Computed values

* ordered Al$_{0.5}$Ga$_{0.5}$Te (space group P4/mmm, no. 123): r²SCAN (remark: doubtful) mixing enthalpy with respect to Fm-3m GaTe and Fm-3m AlTe -10.13 meV atom⁻¹
* ordered Al$_{0.25}$Ga$_{0.75}$Te (space group Pm-3m, no. 221): HISS (remark: doubtful) mixing enthalpy with respect to Fm-3m GaTe and Fm-3m AlTe -13.19 meV atom⁻¹